DFT results

formula; case; theory; remark; result
LaAlO3 (amorphous); reaction La-O + CH3OH → La-OCH3 + H-O of one molecule with one La-O bond, lowest located in a site search for this bond type; r2SCAN+rVV10; "this method missed its lab check on reaction energies; a learned potential made the glass; the search is unsure in glasses with a metal; the attacked bond doesn't fully break"; reaction energy (from the free gas and the empty glass, negative if favourable) -1.37 eV
surface reaction HCOOH_ads → HCO_ads + OH_ads on Ru(0001) with an O precoverage of 9.8 × 10¹⁴ atoms/cm²; surface cell area 1.02 nm²; optB88-vdW//rev-vdW-DF2; not checked against measurements; reaction energy (each species adsorbed separately) 0.62 eV
ScF3(100), fivefold site; "ligand transfer F* + AlCl(CH3)2 → Cl* + AlF(CH3)2, which hands Cl to a top Sc atom (originally bonded to 5 F; already with 1 Cl in place of as many F), 1.62 nm² surface cell"; HSE06-D3(BJ)//r2SCAN+rVV10; "not checked against measurements; other bonds change too"; reaction energy (from the most strongly bound state found to the separated products) 2.57 eV
hydroxylated anatase TiO2(001), with 4.7 terminal OH per nm²; reaction O-H* + Ti(OEt)4 → O-Ti(OEt)3* + EtOH (first ligand exchange), 1.28 nm² cell; ωB97M-V//r2SCAN+rVV10; "not checked against measurements; the path is probably at a poor site"; reaction energy (from the separated reactants to the adsorbed products, before desorption) -1.58 eV
otherwise clean GaAs(110); reaction H* + H* → H2(g) (recombinative desorption) at two bonded surface atoms (Ga-H and Sb-H), 1.35 nm² cell; ωB97M-V//r2SCAN+rVV10; not checked against measurements; "reaction energy (to the separated products) -0.03 eV; reaction energy (to the adsorbed products, before desorption) -0.15 eV; desorption energy of the gaseous product 0.12 eV"
hydroxylated In2O3(111) surface of the bixbyite phase, with 3.4 bridging OH per nm²; reaction O-H* + SiCl4 → O-SiCl3* + HCl (first ligand exchange), 1.78 nm² supercell; HSE06-D3(BJ)//r2SCAN+rVV10; not checked against measurements; "reaction energy (from the separated reactants to the separated products) -1.20 eV; reaction energy (from the separated reactants to the adsorbed products, before desorption) -1.58 eV; desorption energy of the gaseous product 0.38 eV"
reaction Hf(MeCp)2(NH)* + H* → Hf(MeCp)(NH)* + MeCpH* on Hf/N-terminated HfN(100); MeCpH: 1-methylcyclopentadiene; rev-vdW-DF2; "this method puts whole depositions too far uphill; an adsorbate's ring lies on the surface, and has nearly left its metal"; reaction energy (each species adsorbed separately) 0.51 eV
amorphous Si40O70 (SiOₓ, x = 1.75); reaction Si-Si + NH3 → Si-NH2 + H-Si of one molecule with one Si-Si bond, at one 2.37 Å bond selected for low transition-state energy, attacked Si coordinated by 2 O and 2 Si, leaving Si by 3 O and 1 Si, its other bonds at 103°, 112° and 117° to the breaking bond; r2SCAN+rVV10; "this method missed its lab check on reaction energies; the glass is a bond-switching model; other bonds change too"; reaction energy (from the free gas and the empty glass, negative if favourable) -0.27 eV
Ge(111), with one H on each top Ge atom; etch step (*Ge)GeH3 + H(g) → *Ge• + GeH4(g) (H• breaking the last Ge-Ge back bond), 1.25 nm² cell; rev-vdW-DF2//r2SCAN+rVV10; not checked against measurements; "reaction energy (from the separated reactants to the separated products) -1.20 eV; reaction energy (from the separated reactants to the adsorbed products, before desorption) -1.37 eV; desorption energy of the gaseous product 0.17 eV"
*Ta(CH3)2(NH2)Cl2 + *H → *Ta(CH3)(NH2)Cl2 + *CH4 step over N-terminated ε-phase TaN(10-11); -; rev-vdW-DF2; "this method puts whole depositions too far uphill; a bond is so stretched that an adsorbate may be little more than its pieces"; reaction energy (each species adsorbed separately) 0.04 eV
amorphous InGaZnO4 with 6.9 OH/nm²; reaction O-H* + Ta(NtBu)(NEt2)3 → O-Ta(NtBu)(NEt2)2* + HNEt2 (first ligand exchange), 1.16 nm² surface cell; RPBE//r2SCAN+rVV10; "not checked against measurements; one patch of a glass that a learned potential made"; reaction energy (from the separated reactants to the separated products, at the best site found) -0.52 eV
the reaction Al(dmap)(CH3)2* → Al(dmap)(CH3)* + CH3* on Al/Cu-terminated η2-CuAl(001) (axes b < c < a); dmap: 1-dimethylamino-2-propoxide; rev-vdW-DF2; this method puts whole depositions too far uphill; reaction energy (each species adsorbed separately) -0.21 eV